formula; symmetry; case; theory; remark; result
S solute at the Cu(111)∥bcc-Ta(110) CSL interface; -; 0.78 nm² of interface per solute atom, supercell with 14:10 surface cells, rotation angle 10.2°, in-plane strains in Ta of 3.1% and -2.7%; r2SCAN; "not checked against measurements; an idealized interface, with no sites tried inside the Ta; the conductor would break within itself first"; FS segregation energy on the Ta side of the fracture (reference: substitutional solute in bulk Cu, negative = bound) -4.43 eV
H-covered Si(001)-(2×1) having one P atom as the nearest non-bonded neighbour of the reaction site among equivalent top-layer sites; -; reaction H* + H* → H2(g) (recombinative desorption) at neighbouring atoms of two dimers in one row (Si-H and Si-H), no P–H bond, A = 2.36 nm²; transition-state theory on ωB97M-V//r2SCAN+rVV10; r2SCAN+rVV10 missed its lab check on barriers; "log10 k (k in s⁻¹) at 400 °C -7.0; log10 k (k in s⁻¹) at 600 °C -2.2; log10 k (k in s⁻¹) at 800 °C 0.9; log10 k (k in s⁻¹) at 1000 °C 3.0"
hydrogen-passivated Si0.5Ge0.5(100)-2×1 surface with a single H bonded to every dimer atom; -; etch step (*Ge)(*GeH)(*Si)SiF + HF(g) + H2O(g) → (*GeH)(*Si)SiF2 + *GeH + H2O(g) (HF breaking the Si-Ge back bond, with H2O as the proton's relay), 1.22 nm² surface cell, reaction at Si breaking its 2.39 Å bond, initial-state bond distances 1.61 Å (F), 2.36 Å (Si), 2.39 Å (Ge) and 2.46 Å (Ge); RPBE//r2SCAN+rVV10; "not checked against measurements; one random arrangement of the alloy"; "coadsorption energy E_coads of both reactant molecules (negative = bound) -0.26 eV; net energy change from isolated reactants to isolated products -0.17 eV; reaction energy from separated reactants to adsorbed products -0.10 eV; E_des of the gaseous product -0.07 eV"
polar Pca2₁ phase of Hf0.5Zr0.5O2 with 3.12 cat.% Sc and 3.12 cat.% Ta; -; fully relaxed, one Hf15Zr15ScTaO64 special quasirandom structure (SQS), single-domain, x_1 along the long axis and x_3 along P, with P referenced to fluorite; r2SCAN+rVV10; not checked against measurements; "piezoelectric stress constant e33 -1.51 C m⁻²; piezoelectric stress constant e31 -1.70 C m⁻²; piezoelectric stress constant e32 -1.66 C m⁻²; piezoelectric stress constant e15 -0.26 C m⁻²; piezoelectric stress constant e24 0.68 C m⁻²"
beta-Si3N4; P63/m; P replacing N (PN), 6h lattice site, first shell of 3 Si atoms, mean neighbour separation 1.74 Å; r2SCAN; -; "number of unpaired electrons per defect of charge +2 0.0; number of unpaired electrons per defect of charge +1 1; number of unpaired electrons per defect of charge 0 0.0; number of unpaired electrons per defect of charge -2 0.0; m_loc(P), q = +1, PAW-sphere projection 0.36 Bohr magnetons"
loss of one Cl atom from adsorbed SiClF3 to the surface, forming SiF3* and Cl*, on Si-terminated Mo5Si3(110); -; -; harmonic transition-state theory on rev-vdW-DF2; this method missed its lab check on barriers; "log10 k_fwd (s⁻¹) at 200 °C 6.8; log10 k_fwd (s⁻¹) at 300 °C 7.7; log10 k_fwd (s⁻¹) at 400 °C 8.3; log10 of the backward rate constant in site⁻¹ s⁻¹ at 300 °C and unit coverages -3.7; log10 of the reactive sticking coefficient at 300 °C -6.0"
Al(N(CH3)2)3 adsorbed on Al/Rh-terminated RhAl(110) precovered with 12.4 F per nm²; -; 1.77 nm² cell; r2SCAN+rVV10//rev-vdW-DF2; "the same calculation in rev-vdW-DF2 missed its lab check on clean surfaces; the surface itself rearranges; the layer rearranges into a higher form than its reference, and a lower one may exist; an adsorbed state may be short-lived; the layer has a lower arrangement that the search missed; may include a further rebuilding of the surface"; energy of adsorption (negative = exothermic) -2.95 eV
clean (0001) facet of Ru; -; "HfCl4 adsorbed on a full inhibitor layer of ethanethiol (bound by EtSH → C2H5S* + ½ H2; 6.3 per nm²), surface cell area 1.57 nm²"; r2SCAN+rVV10; -; "nearest-neighbour distance from the molecule's Hf to inhibitor H 3.04 Å; height of the precursor's Hf relative to the undisturbed layer's topmost non-H atom 3.2 Å; sum of the Bader net atomic charges over the adsorbed molecule -0.04 e"
tungsten-containing Σ = 13 (431)[-111] symmetrical tilt boundary in body-centred cubic Mo; -; number of solute atoms per unit GB area = 0.99 nm⁻²; PBEsol; "the same calculation in r2SCAN missed its lab check; the solute's site lies off the boundary plane"; segregation energy at the most stable site, relative to the most stable site in bulk Mo (negative = bound) 0.02 eV
Ge; -; complex formed by N on a lattice site and Si on a lattice site (NGe–SiGe), at the measured lattice, charge 0, Cs symmetry, local vibrational mode: the highest of 5, shared by the defect's Si and N; r2SCAN; -; "harmonic ¹⁴N → ¹⁵N isotope shift for the defect N atom -16.8 cm^-1; ²⁸Si→³⁰Si isotope shift of the harmonic frequency for the defect's Si atom -5.3 cm^-1"
ZnInGaO4; R3m; P replacing O (PO), lattice site of multiplicity 3 and Wyckoff letter a, bonded to 3 Ga, bond lengths averaging 1.91 Å; DD-RSH-CAM; "an unsure finite-size correction; the host's gap may be too wide; this method missed its lab check"; "charge-state transition level (5+/+) referenced to the VBM 3.06 eV; charge-state transition level (5+/+) under the CBM 1.40 eV"
In-doped Ge (Fd-3m, 2.0×10²⁰ cm⁻³, 0.463 at.% substitutional In); -; periodic arrangement of neutral dopant atoms, undoped bulk r2SCAN cell dimensions, without spin-orbit coupling, E_CBM evaluated at L; TASK on r2SCAN geometries; not checked against measurements; free holes per dopant 1
O vacancy with added H near the interface of amorphous HfO2 on monolayer WSe2; -; 2.0 Å into the a-HfO2 from interface 1; HSE06+D3(BJ); "one site in one model; the defect moves or rebonds away from this site; includes a wider rearrangement of the stack; a lower structure may be missing; not checked against measurements"; binding energy (positive if bound) relative to interstitial H 5.3 Å into the amorphous HfO2 (Fermi level at the CBM of monolayer WSe2) 1.74 eV
uncovered (0001) face of cobalt; -; Xe atom (no bond to the surface) of reacted XeF2 (split into Xe (with no bond to the surface) and 2 × F (on Co)), areal coverage of 1.19 per square nanometer; r2SCAN on r2SCAN+rVV10 geometries; other products may be lower; "ground-state partial charge on Xe from Bader analysis 0.03 e; Bader atomic charge q(Xe) in the core-hole final state, hole charge counted 0.84 e; Bader electron gain ΔN of the adsorbate in response to core ionization (overestimates the transferred charge) 0.25"
reaction intermediate of PtCl2(CO)2(g) + SiH2Cl2(g) → Pt(SiHCl2)Cl(CO)2(g) + HCl(g); -; multiplicity 1, with Pt–Cl (breaking) and Pt–Si (forming) as its only reacting bonds; ωB97X-D3(BJ); -; "interatomic distance R(Pt-Cl) for the bond cleaved during the reaction 2.31 Å; Mayer bond index of the Pt-Cl bond that the reaction cleaves 0.74; interatomic distance R(H-Si) for the bond cleaved during the reaction 2.62 Å; Mayer bond index of the H-Si bond that the reaction cleaves 0.06; Pt–Si separation for the bond created by the reaction 2.33 Å; Mayer bond index of the Pt-Si bond that the reaction creates 0.78"
isolated Rh adatom on Cu(111) at an A step (square microfacet); -; -; transition-state theory on PBEsol with r2SCAN+rVV10's prefactor; "the same calculation in r2SCAN+rVV10 missed its lab check on barriers; the adatom is metastable, as it's lower once it enters or rearranges the surface; the prefactor is assumed, and may be tenfold off"; "step-down rate per path via exchange with a step-edge atom at 25 °C 4.7e+10 s⁻¹; step-down rate per path via exchange with a step-edge atom at 100 °C 1e+11 s⁻¹"
the reaction cyclo[C(CH3)(O)CHCHCHCH]* → CH3C(O)CHCHCHCH* on Rh(211); -; -; r2SCAN+rVV10//rev-vdW-DF2; "not checked against measurements; the slab's lower magnetic state isn't used"; ΔE_r (each adsorbed species calculated separately) -0.43 eV
TiSi2; Fddd; Hf diffusion by exchange with a vacancy, substitutional on the Ti site, paired with V_Ti, lattice parameters a < b < c; RPBE on r2SCAN geometries; "not checked against measurements; an upper bound; activation energies built on it missed their lab check"; "migration barrier E_m (∥ [011]) 3.71 eV; upper bound on the migration barrier for three-dimensional diffusion 4.16 eV; highest saddle-point energy for solute jumps, relative to the most stable solute–vacancy pair 3.60 eV"
Ni2ZrSn; Fm-3m; r2SCAN structure; HSE06; -; "Sharvin conductance per unit area through the (001) plane 0.457 ×10¹⁵ S/m²; Sharvin conductance per unit area through the (110) plane 0.475 ×10¹⁵ S/m²; Sharvin conductance per unit area through the (111) plane 0.492 ×10¹⁵ S/m²"
bare (-111) surface of the monoclinic polymorph of ZrO2; -; ordered monolayer of the alcohol C18H38O (R-OH → RO* + H*, R = octadecyl, H* on a surface anion), 4.51 molecules/nm², 2 per cell; rev-vdW-DF2; "this kind of calculation missed its lab check; such tilts were far too large; protons moved, so the layer isn't quite the equation's product"; average tail tilt angle from the surface normal 41.5 °
Si; -; complex formed by S on a lattice site and O at an interstitial site (S_Si–O_i), charge +1, spin 1/2, about C1 symmetry, nucleus: S with 3 Si at 2.26 to 2.36 Å, part of the defect, 2.93 Å from the atom with the most spin; PBEsol on HSE06 geometries; -; "quadrupole coupling constant (QCC) eQV_zz/h for sulfur-33 12.6 MHz; Voronoi atomic spin population ρ 0.050 electrons"
m-HfO2; -; vacant Hf site (VHf), charge -1, spin 1/2, about C1 symmetry, nucleus: O with 1 O at 1.32 Å and 1 Hf at 2.73 Å, part of the defect and with the most spin; PBEsol on HSE06 geometries; the state is in doubt; "a_iso(¹⁷O) -23.9 MHz; ¹⁷O dipolar hyperfine coupling T (A∥ = a_iso + 2T) -95.9 MHz; e²qQ/h for ¹⁷O 16.4 MHz; Voronoi atomic spin population ρ 0.575 electrons"
amorphous In-Ga-Zn-O (In:Ga:Zn = 1:2:1); -; "H atom (of a hydroxyl; nearest O at 1.003 and 1.60 Å; its O has Ga at 1.89 Å (which has 4 O), In at 2.31 Å (6 O)) at interstitial H (charge -1; as a hydroxyl; nearest metals Ga at 2.3 Å, In at 2.5 Å, Ga at 2.6 Å, In at 2.8 Å and Ga at 2.9 Å)"; HSE06 on r2SCAN geometries; "such values missed their lab check, which had only other elements; a learned potential made the glass; it may ionize in a larger cell; metals trap two of the electrons, and in HSE06 such forms are almost never as stable as charge +1; includes a lasting rearrangement of the glass"; "²H quadrupolar coupling constant (C_Q) 0.183 MHz; EFG asymmetry parameter η 0.17"
InP; -; Al replacing In (AlIn), neutral, defect concentration 1 × 10²⁰ cm⁻³; HSE06 (partly with r2SCAN force constants) + T-matrix and Boltzmann transport; the same calculation in r2SCAN missed its lab check; "⟨τ_ph-def⁻¹⟩ at 0.5 THz (mass difference only) 0.026 ns⁻¹; ⟨τ_ph-def⁻¹⟩ at 1 THz (mass difference only) 0.45 ns⁻¹; ⟨τ_ph-def⁻¹⟩ at 1.5 THz (mass difference only) 2.8 ns⁻¹; ⟨τ_ph-def⁻¹⟩ at 2 THz (mass difference only) 13 ns⁻¹; ⟨τ_ph-def⁻¹⟩ at 3 THz (mass difference only) 72 ns⁻¹"
AlN; -; vacant N site (VN), charge -2, spin 1/2, about Cs symmetry, nucleus: Al with 4 N at 1.87 to 1.91 Å, 3.35 Å from the atom with the most spin, mean of 2 alike; HSE06; the isotropic part lacks core polarization; "²⁷Al Fermi contact coupling A_iso 12.9 MHz; axial hyperfine coupling constant b of ²⁷Al with A∥ = a + 2b 0.85 MHz"
orthorhombic (Pca2_1) Hf0.5Zr0.5O2(001) ferroelectric capacitor with W(110) electrodes at zero bias; -; 10 cation layers, ordered cation arrangement, mismatch taken up by straining the bcc W, abrupt interfaces, no domain walls, P = 0 taken at cubic fluorite; TASK on r2SCAN+rVV10 geometries; not checked against measurements; internal electric field along the film normal (positive along the polarization) 1.8 MV/cm
α-Al2O3(0001) (hydroxylated, bridging OH: 15.3 nm⁻²); -; "band of the rock of CH3 bonded to Si (mixed with the bend of OH bonded to two Al; the highest in wavenumber of 3 such; 3 modes per cell) at the reacting site after the step O-H* + SiMe3Cl → O-SiMe3* + HCl, 1.4 nm² surface cell"; r2SCAN+rVV10; "such values missed their lab check in r2SCAN+rVV10; the product may have lower forms"; "intensity-weighted centroid of the harmonic frequencies 834 cm^-1; harmonic wavenumber ν̃ of the deuterated analogue (D instead of H) 697 cm^-1"
polar orthorhombic ZrO2 with Si substituting for 6.25% of the cations; -; (111) layer strained biaxially by -2%, random alloy modelled by a single Zr30Si2O64 SQS, no domain walls, long axis as 1 and polarization direction as 3, fluorite taken as the nonpolar reference; r2SCAN+rVV10; the polar phase is strongly distorted; "frozen-ion piezoelectric stress coefficient e33 0.53 C m⁻²; internal-strain term of e33 -3.03 C m⁻²; clamped-ion C33 473 GPa"
2-atom Ta cluster on the bare GaN(10-10) surface; -; -; r2SCAN+rVV10; "this method missed its lab check; reactions weren't searched for, so a lower one may exist"; ΔE (surface-bond-breaking vs lowest-energy intact configuration) -0.62 eV
Al4Ca; I4/mmm; Ca_Al–V_Al defect complex; PBEsol; not checked against measurements; E_b for Al vacancy and Ca on Al's site (positive means attraction) 1.32 eV
amorphous SiO2 with 4.1 × 10¹⁴ F atoms/cm²; -; (dimethylamino)trimethylsilane adsorbed, surface cell area 1.45 nm²; r2SCAN+rVV10; "one patch of a glass that a learned potential made; the slab has a lower form"; "change in the surface-normal dipole moment per cell on adsorption, positive if its positive end is on the vacuum side 0.12 e Å; ΔZPE for adsorption 0.04 eV; adsorption entropy from harmonic vibrational frequencies at 250 °C and 1 bar -188 J/(mol K)"
tausonite (SrTiO3); -; Cr replacing Ti (CrTi); r2SCAN; -; "Q_Bader(Cr), q = +2 2.29 e; Q_Bader(Cr), q = +1 2.21 e; Q_Bader(Cr), q = 0 2.08 e; Q_Bader(Cr), q = -1 1.88 e"